Computed values

With DFT-r2SCAN, we obtain for In₄CdMgS₈ (space group F4̄3m, no. 216) a formation energy of -0.9 eV/atom.